Simulation summary

## orthorhombic CrFeIr2 (Pmmm), +3% biaxial strain parallel to (001)
DFT (LDA) results
element-resolved orbital moment for the most magnetic element: 0.086 μ_B
elastic strain energy: 46.29 meV/atom
mean in-plane stress (negative in compression): 18.92 GPa